DFT results

MACE-MPA-0 (machine-learned potential) predicts that La$_2$AgPbSi$_2$ (Imm2) (remark: without LO-TO splitting) has a highest optical phonon frequency at Γ of 300 cm^-1.

GFN1-xTB (tight binding) gives an isolated sheet of BN (strained +2.4% along both in-plane axes) (remark: without LO-TO splitting) a highest optical phonon frequency at Γ of 1117 cm^-1.